{"compound": "HfO₂ in non-crystalline form", "system": "one H2 molecule", "method": "transition-state theory on rev-vdW-DF2 on r²SCAN+rVV10 geometries", "remark": "not checked against measurements; a learned potential made the glass; for the intact gas, which may also react with the glass; uncertain by an order of magnitude or more; a real film may be far more permeable; in some cells the gas reacts beyond the saddle, or a lower path may be missing", "log10 of the permeation coefficient in mol/(m·s·Pa) (low-pressure limit, 25 °C, median of 5 cells)": -50.5, "log10 of the permeation coefficient in mol/(m·s·Pa) (low-pressure limit, 200 °C, median of 5 cells)": -37.0, "log10 of the permeation coefficient in mol/(m·s·Pa) (low-pressure limit, 400 °C, median of 5 cells)": -30.1}